Crystal, Symmetry, System, Method, Remark, Result
PtAl7, P2/m, -, MACE-MPA-0 (machine-learned potential), -, compression modulus 97 GPa
CaPdAlGe, R3m, -, LDA, -, volume per atom 19.7 A^3/atom
Cd3Zn3S2Se4, P3m1, uniaxially strained by +1.6% along [1-100], PET-OMat-S (machine-learned potential), -, ΔE vs. the undeformed cell 1.105 meV per atom; uniaxial stress σ (positive in tension) 0.860 GPa
Ti3Mo3AgAl, R3, -, PET-MAD-S 1.6 (machine-learned potential), -, compression modulus 156 GPa
PdAu2Zn, I-4m2, -, MACE-MPA-0 (machine-learned potential), -, softest optical mode frequency at q = 0 (negative if unstable) 78.26 1/cm
Al4NP2Sb, P3m1, keeping the Ga4NP2Sb lattice, PET-OMat-S (machine-learned potential), without LO-TO splitting, highest Γ-point phonon frequency 669 1/cm
La2PtTe, R-3m, -, rev-vdW-DF2, -, average DOS within approximately ±0.2 eV of the Fermi level 0.566 states/eV per atom; average vF 3.060 10⁵ m/s; polycrystalline shear modulus in the Voigt-Reuss-Hill approximation 26.92 GPa; modulus of elasticity (Hill average) 70.67 GPa; elastic constant C11 95.55 GPa; elastic constant C12 38.54 GPa
N, P42/mnm, -, r²SCAN+D3(BJ), -, softest optical mode frequency at q = 0 (negative if unstable) 40.68 1/cm
Sr4YSc7O16, Pm, at 8 GPa, B1WC, -, calculated electronic band gap 4.94 eV
Zr4CN3, Amm2, -, HSE06, -, volume per atom 12.5 A^3/atom
Sc2NbSiO7, Cm, -, PBEsol, -, softest optical mode frequency at q = 0 (negative if unstable) 119.5 1/cm
BaSrCrTaO6, F-43m, P = 4 GPa, HSE06, not the ground state, volume per atom 12.4 A^3/atom